Simulation summary

| crystal | space group | system | theory | E_rel (reference: R3 ordering, 46% unlike pairs) [meV/atom] |
|---|---|---|---|---|
| rhombohedral Mg2HfGeO6 | R3, rhombohedral | R3-ordered, unlike-pair fraction 54% | MACE-MPA-0 (machine-learned potential) | 25.08 |